With DFT-r2SCAN, we obtain for Na$_2$BaSn in Pmmn, No. 59 a formation energy from the elements of -0.4 eV atom⁻¹.
Calculations on TaOBr$_2$ in Pmmn, No. 59 with DFT-HSE06 yield a calculated E$_g$ of 1.8 eV.